{"compound": "gas-phase reaction Mo(CO)5(py) → Mo(CO)5 + pyridine", "system": "py: pyridine", "method": "a collision-limit estimate on ωB97M(2)//PBE0-D3(BJ)", "remark": "not checked against measurements", "upper bound on log10(k∞/s⁻¹) at 200 °C": 2.6, "upper bound on log10(k∞/s⁻¹) at 300 °C": 5.4, "upper bound on log10(k∞/s⁻¹) at 400 °C": 7.4}
{"compound": "the gas-phase reaction BMe2F → BMe2 + F", "method": "a collision-limit estimate on ωB97M(2)//PBE0-D3(BJ)", "remark": "not checked against measurements", "upper bound on log10(k∞/s⁻¹) at 200 °C": -60.5, "upper bound on log10(k∞/s⁻¹) at 300 °C": -46.8, "upper bound on log10(k∞/s⁻¹) at 400 °C": -37.2}